| Compound | Space group | Case | Theory | Remark | Result |
|---|---|---|---|---|---|
| AuAl | I4/mcm | - | PET-MAD-S 1.6 (machine-learned potential) | - | cell volume per atom 23.1 A^3/atom |
| Sn₂Te₂Se | R3̄m | two-dimensional crystal, 1 layer | LDA | doubtful: the k-mesh, or the interpolation on it, may be too coarse | density of electronic states g(E) within roughly 0.2 eV on either side of the Fermi level 0.452 states/eV per atom |
| Zn₆S₅Se | P31m | neutral selenium on the sulfur site (SeS) (site 1 of 2), 36-atom cell, from the pure elements | GGA-PBEsol | - | defect formation energy 0.41 eV |
| InGa₅PAs₅ | P2 | selenium-for-arsenic substitution (SeAs) (site 3 of 3), 1 in 10 | r²SCAN | doubtful | substitutional energy 0.47 eV |
| (100) Ni₄InSn₆ surface | I4̄2m | 10.1 Å film | r²SCAN | - | average nearest-neighbor distance ⟨dNN⟩ 2.543 Å; slab thickness between the outermost nuclei 9.015 Å; separation of the closest pair of atoms 2.346 Å |
| fergusonite cerium niobate | - | - | PBEsol+SOC | - | net magnetic moment μ 0.16 μB per atom |
| (001) In₂S₂Se surface | C2/c | 11.9 Å film | LDA | doubtful: it includes the strain energy of another functional's geometry | surface energy per unit area 0.22 J m-2 |
| Mg2C | Fm-3m | Pd substituting for Mg, 1 in 32 | r²SCAN+D3(BJ) | - | calculated widest band gap in the vicinity of the Fermi level 0.944 eV; calculated HOMO-LUMO energy gap ΔEHL 0.000 eV |
| (101̄0) Zr₃IrGa₅ surface | P6̄2m | 11.5 Å film | r²SCAN | - | work function Φ 3.67 eV |
| Au₂Ag₃In₂ | C2/m | - | HISS | - | density of electronic states g(E) within roughly 0.4 eV on either side of the Fermi level 0.227 states/eV per atom |
| Ta₂MoN₃ | P6̄m2 | carbon-for-nitrogen substitution (CN) (next to 6 Ta), 1 in 12 | GGA-PBEsol | - | density of electronic states g(E) within roughly 0.4 eV on either side of the Fermi level 0.291 states/eV per atom |
| Ta₂MoAlN₂ | P2₁/m | - | r²SCAN+SOC | - | density of electronic states g(E) within roughly 0.4 eV on either side of the Fermi level 0.360 states/eV per atom |
| calcium gallate | Fd3̄m | neutral hydrogen interstitial (Hᵢ), 28-atom cell, from the pure elements | r²SCAN+D3(BJ) | doubtful: the cells may differ in a second way, such as a distortion that only some of them made, so their differences needn't come from the stated change | defect formation energy 1.99 eV |
| LiGaMn₂O₆ | R3 | - | HSE | - | calculated widest band gap in the vicinity of the Fermi level 2.382 eV; calculated HOMO-LUMO energy gap ΔEHL 2.382 eV; largest local spin magnetic moment μ_spin 2.791 μB |
| Bi₃SbSe₄Cl₄ | Cm | - | r²SCAN+D3(BJ) | - | formation energy -0.74 eV per atom |
| Zr₁₂PdIn₃ | P4/mmm | - | r²SCAN+SOC | doubtful: it includes the strain energy of another functional's geometry | formation energy -0.28 eV per atom |
| (110) Ta₅Pd surface | P4/mmm | 7.0 Å film | r²SCAN+SOC | - | work function Φ 4.61 eV |
| VGaO₃ | Cmcm | - | PBEsol+DMFT | not the ground state | long-time d-shell moment in the paramagnet (maximum over sites) 1.970 μB; maximum equal-time d-shell moment 2.155 μB |
| CoAuCu4Sn6 | P-3m1 | (10-10) surface, 7.1 Å film | r²SCAN | - | work function Φ 4.31 eV |
| Zn3SSe2 | Cc | - | PET-MAD-S 1.6 (machine-learned potential) | - | cell volume per atom 21.6 A^3/atom |
| Ga₃AlP₂Sb₂ | Cmm2 | neutral aluminum-site vacancy (VAl), 32-atom cell, from the pure elements | r²SCAN | - | defect formation energy 2.88 eV |
| Cs₂BaHg₂S₄ | C2/m | - | PET-OMAD-S (machine-learned potential) | - | G_VRH 11.53 GPa; polycrystalline Young's modulus (Hill) 29.15 GPa; largest normal-mode wavenumber at the simulation cell's Brillouin-zone center 275.9 1/cm; Poisson's ratio from the Hill-averaged bulk and shear moduli 0.265; polycrystalline longitudinal sound velocity 2.548 km/s; polycrystalline transverse sound velocity 1.442 km/s |
| LaMo₂Si₂C | P4/mmm | tin-for-silicon substitution (SnSi), 1 in 8 | r²SCAN+SOC | - | density of electronic states g(E) within roughly 0.4 eV on either side of the Fermi level 0.481 states/eV per atom |
| (100) Pt₂Ni₂Cu₅Al surface | C2 | 6.3 Å film | r²SCAN | - | work function Φ 5.00 eV |